{"formula": "cubic RbK₂P", "sg": "Fm3̄m", "case": "temperature: 600, doping: 21", "xc": "scattering in proportion to the density of states in r2SCAN with spin-orbit coupling", "thermopower at 600 K for hole doping of 10²¹ cm⁻³ in the DOS scattering model [uV/K]": 208}
{"formula": "tetragonal Na₂PtH₄", "sg": "I4/mmm", "case": "temperature: 600, bands: hse06, doping: 21", "xc": "Boltzmann transport with scattering in proportion to the density of states (r2SCAN's bands fitted to HSE06's, without spin-orbit coupling)", "thermopower at 600 K for hole doping of 10²¹ cm⁻³ in the DOS scattering model [uV/K]": 156}